Hf2GeSiO8 (No. 6), in the Hf2SnSiO8 lattice / GGA-PBEsol / calculated minimum direct band gap: 2.023 eV
Ge2ZrTiO6 (Pmm2) / HSE / calculated minimum direct band gap: 3.337 eV
Pb2HfSnO6 (P4mm) / HSE03 / calculated minimum direct band gap: 3.714 eV
W3MoS4Se4 (No. 6) / HSE06@PBE / calculated minimum direct band gap: 1.664 eV